Simulation summary

| compound | case | method | remark | activation barrier from the adsorbed state [eV] | transition-state energy referenced to the reactants at infinite separation [eV] | reaction energy to the adsorbed products, relative to the separated reactants [eV] |
|---|---|---|---|---|---|---|
| clean TiN (100) facet | reaction C4H3S* + H2 → thiophene + H* at a full inhibitor layer of thiophene (bound by thiophene → C4H3S* + ½ H2; 3.9 per nm²), 1.78 nm² cell | optB88-vdW//r2SCAN+rVV10 | r2SCAN+rVV10 missed its lab check on layers' densities and losses | 0.70 | 0.50 | -0.14 |